Calculated properties

orthorhombic SrSbF5 in Pbcm | r2SCAN | static relative permittivity ε_r screening a point charge 8.5
monoclinic Be2Sn2AsP3 in C2 | r2SCAN | donor level depth E_C − E_D (hydrogenic model) 37.2 meV | effective donor Bohr radius a_D 15.4 Å | static relative permittivity ε_r screening a point charge 12.1
cubic Pt32Be in Pm-3m, nonmagnetic calculation | r2SCAN | theoretical band gap 0.0 eV
monoclinic Cu2CdSnTe2Se2 in C2 | HSE06 | theoretical min. direct gap 0.69 eV | theoretical E_g (with SOC) 0.55 eV
tetragonal CoPt4(001) surface in I4/mmm | r2SCAN | specific surface energy 1.8 J/m²
monoclinic Y5NiS4 in C2/m | r2SCAN | mass density 4.88 g/cm³ | decomposition energy ΔE_d (compound minus competing phases) 22 meV atom⁻¹ | cohesive energy 5.60 eV atom⁻¹ | density of states at the Fermi level 0.50 per eV per atom
trigonal BaSnTeO6(10-11) surface in P312 | r2SCAN (remark: may be polar) | specific surface energy 0.9 J/m²
V2GaN MAX phase(10-13) surface | r2SCAN | specific surface energy 2.0 J/m²